First-principles data

Formula, System, Functional, Remark, Transition-state Bader charge of the reacting Ru atom [e], Transition-state Bader charge of the reacting O atom [e], Transition-state Bader charge of the reacting Hf atom [e], Transition-state Bader charge of the reacting N atom [e]
clean (0001) surface of ruthenium, "reaction [C4H7O]* + HfCp(NMe2)3 → NMe2* + [C4H7O]Hf(C5H5)(NMe2)2* (HfCp(NMe2)3 = (cyclopentadienyl)tris(dimethylamido)hafnium) at a full inhibitor layer of butanal (bound by butanal → C4H7O* + ½ H2; 3.8 per nm²), in-plane cell area 1.57 nm²", r²SCAN+rVV10, an unconfirmed saddle, 0.13, -1.19, 2.36, -1.14